DFT results

crystal, functional, work of separation W_sep [J m⁻²], shortest interfacial contact distance [angstrom], interface dipole potential step ΔV [eV]
zircon-type TbVO4(100)/hexagonal GaS(0001) junction, r²SCAN+rVV10, 0.329, 2.94, 0.255